## Sc2In2GaN5 (space group Immm)
SevenNet-l3i5 (machine-learned potential) results
Voigt–Reuss–Hill shear modulus: 95.83 GPa
VRH Young's modulus: 246.0 GPa
Poisson's ratio (Hill): 0.284
longitudinal sound speed in the polycrystalline material: 7.030 km s⁻¹
transverse sound velocity v_t of the polycrystalline aggregate: 3.864 km s⁻¹
θ_D^el: 561.9 K